{"formula": "ordered Cs0.75K0.25VN2", "sg": "P-4m2", "xc": "WC", "energy of mixing from CsVN2 and KVN2 in the Fd-3m structure [meV/atom]": -1.050}
{"formula": "ordered Cs0.5K0.5VN2", "sg": "I-4m2", "xc": "MACE-MPA-0 (machine-learned potential)", "energy of mixing from CsVN2 and KVN2 in the Fd-3m structure [meV/atom]": 3.189}